DFT results

formula; space group; functional; result; measured
Li4MgZnSiGeO8; Pm; DFT-PBEsol; "shear modulus (Hill average) 45.74 GPa; Young's modulus (Hill average) 117.7 GPa; highest zone-centre vibration of the computed cell 881.3 cm⁻¹; energy of mixing from Li4Mg2SiGeO8 and Li4Zn2SiGeO8 in the Pm structure 1.402 meV/atom"; -
BaAu2PbO4; #12; MACE-MPA-0 (machine-learned potential); "shear modulus (Hill average) 13.62 GPa; Young's modulus (Hill average) 37.20 GPa"; -
Pb5SSe4; #71; DFT-PBE; "shear modulus (Hill average) 27.65 GPa; Young's modulus (Hill average) 69.55 GPa; Poisson's ratio (Hill average) 0.258; longitudinal speed of sound in a polycrystal 3.295 km/s; transverse speed of sound in a polycrystal 1.883 km/s"; -
ferroelectric lithium tantalate; -; DFT-PBE; "shear modulus (Hill average) 84.53 GPa; Young's modulus (Hill average) 206.3 GPa; elastic constant C11 222.8 GPa; elastic constant C12 49.99 GPa; elastic constant C13 77.15 GPa; elastic constant C33 259.3 GPa"; shear modulus 92.02 GPa (trigonal, 298 K, Hill average of measured adiabatic single-crystal elastic constants), Young's modulus 200 GPa (approximate value), C11 233 GPa (trigonal, single crystal), C12 47 GPa (single crystal, 298 K, constant field), C13 80 GPa (trigonal, single crystal, 293 K, ultrasonic), C33 278.1 GPa (single crystal, 298 K, constant field)